{"compound": "La2PdPt3Zn4", "space_group": "P-4m2", "method": "r2SCAN", "bulk modulus B [GPa]": 115}
{"compound": "Mg₃Y₃N", "space_group": "No. 227", "method": "r2SCAN", "formation enthalpy [eV/atom]": -0.58}
{"compound": "AlCr₄Hf", "space_group": "No. 216", "method": "r2SCAN", "R(450 nm) [%]": 53, "R(550 nm) [%]": 54, "R(633 nm) [%]": 53, "R(650 nm) [%]": 53}
{"compound": "C₈H₁₂N₆O₄", "space_group": "No. 14", "method": "r²SCAN+rVV10", "energy spacing of the two uppermost valence bands [eV]": 0.00}